## Sr2Zn4Ga3Ge [C222], neutral Ga vacancy (4-fold site), 30-atom cell
mBEEF results
density of states N(E) averaged over approximately EF ± 0.4 eV: 0.338 states/eV per atom

## Cr1 Ni2 Rh1 [P4/mmm]
AM05 results
density of states N(E) averaged over approximately EF ± 0.4 eV: 1.305 states/eV per atom
near-EF spin polarization: 52.99 %
highest spin magnetic moment among all atomic sites: 1.996 μ_B

## TaNbC [P3m1], Sc substituting for Nb (site 4 of 5), 20% Sc
PBEsol results
density of states N(E) averaged over approximately EF ± 0.4 eV: 0.505 states/eV per atom

## Co1 Fe3 Mn3 Pt1 [Pmm2], point defect Pt(Co)^0, 32-atom cell
r2SCAN results
density of states N(E) averaged over approximately EF ± 0.4 eV: 0.842 states/eV per atom
near-EF spin polarization: -12.46 %
total magnetic moment per cell: 78.07 μ_B
highest spin magnetic moment among all atomic sites: 3.288 μ_B

## Ba1 Ca1 La1 [P4/nmm]
HSE12s results
density of states N(E) averaged over approximately EF ± 0.4 eV: 1.242 states/eV per atom

## Sc4 Se1 Te3 [C2/m]
r2SCAN results
density of states N(E) averaged over approximately EF ± 0.4 eV: 0.681 states/eV per atom
mixing energy relative to ScTe and ScSe in the P63/mmc structure: 36.10 meV atom⁻¹

## Ga2 N1 Ti3 [P4_132], point defect V(Ga)^0, 24-atom cell
MN15-L results
density of states N(E) averaged over approximately EF ± 0.4 eV: 0.777 states/eV per atom

## Co3 Ge4 Hf1 Pd3 [Pm]
HSE06 results
density of states N(E) averaged over approximately EF ± 0.4 eV: 0.364 states/eV per atom
mixing energy relative to Co6HfGe4 and Pd6HfGe4 in the P-6m2 structure: 73.61 meV atom⁻¹

## PdPtSb2 [P-3m1], Sn substituting for Sb, 1 in 18
HISS results
density of states N(E) averaged over approximately EF ± 0.4 eV: 0.350 states/eV per atom

## Ca1 Mg5 Sc4 [P4/mmm], point defect Sc(Mg)^0 (site 1 of 3), 40-atom cell
r2SCAN results
density of states N(E) averaged over approximately EF ± 0.4 eV: 1.029 states/eV per atom

## Au4 Ba2 Ge3 Zn1 [P-4m2], point defect V(Au)^0 (site 1 of 3), 30-atom cell
BEEF-vdW results
density of states N(E) averaged over approximately EF ± 0.4 eV: 0.455 states/eV per atom

## Ru1 Y1 Zn2 [I4/mmm], point defect V(Ru)^0, 32-atom cell
r2SCAN+rVV10 results
density of states N(E) averaged over approximately EF ± 0.4 eV: 0.387 states/eV per atom

## Ca2Ni3ZnSi4 [C222]
mTASK results
density of states N(E) averaged over approximately EF ± 0.4 eV: 0.383 states/eV per atom

## Ag3CuCo2Sn2 [R-3m], Pt substituting for Cu, 1 in 4
BEEF-vdW results
density of states N(E) averaged over approximately EF ± 0.4 eV: 0.601 states/eV per atom
near-EF spin polarization: -35.16 %
highest spin magnetic moment among all atomic sites: 0.898 μ_B

## N4 Nb2 Ta1 V1 [P3m1], point defect v(V)^0, 32-atom cell
HSE06 results
density of states N(E) averaged over approximately EF ± 0.4 eV: 0.172 states/eV per atom
near-EF spin polarization: 15.07 %
total magnetic moment per cell: 1.903 μ_B
highest spin magnetic moment among all atomic sites: 0.771 μ_B

## Ag1 Pd2 Sn1 [P4/mmm]
PBEsol results
density of states N(E) averaged over approximately EF ± 0.4 eV: 0.459 states/eV per atom